| Formula | Space group | Case | Method | Remark | Energy of formation [eV] |
|---|---|---|---|---|---|
| Ca6AuAg | I4/mmm, No. 139 | neutral Ar interstitial, 32-atom host supercell, chemical potentials taken from the elemental phases | PET-OMAD-S (machine-learned potential) | - | 1.1 |
| Nb5W2Mo5 | C2/m | neutral Mo vacancy (next to 2 Mo and 6 Nb), 36-atom cell, from the pure elements | BEEF-vdW | doubtful: it includes the strain energy of another functional's geometry | 3.5 |
| BaNiRuGe2 | I-4m2 | neutral Ge-on-Ni antisite, 25-atom cell, from the pure elements | PBEsol | - | 1.6 |
| ScTiO | P4/nmm, No. 129 | neutral O vacancy defect, 24-atom host supercell, chemical potentials taken from the elemental phases | PBEsol | - | 6.2 |